Calculated properties

formula, space group, system, method, remark, result
SiC, F-43m, "P on C's site at the C core of the 30° Shockley partial, Burgers vector 1/6⟨112⟩, line along ⟨110⟩, glide plane (111), core structure: glide set, with its core atoms paired along the line, one defect per 12.3 Å of line", dielectric-dependent r²SCAN hybrid on r²SCAN geometries, the same calculation in r2SCAN missed its lab check in Si, "binding energy to the dislocation (positive if they attract, charge +1) 1.27 eV"
Si, Fd-3m, "Pd on Si's site at the perfect 60° dislocation, Burgers vector 1/2⟨110⟩, line along ⟨110⟩, glide plane (111), core structure: glide set, with a 5/7 ring and its core atoms paired along the line, one defect per 15.4 Å of line", DFT-r2SCAN, this method missed its lab check, "binding energy to the dislocation (positive if they attract, Fermi level 0.21 eV above the valence band) 1.90 eV; binding energy to the dislocation (positive if they attract, Fermi level 0.34 eV above the valence band) 1.93 eV"